r2SCAN meta-GGA predicts that Ir6BeZnGa4 [P4mm, no. 99] has an enthalpy of formation of -0.46 eV/atom.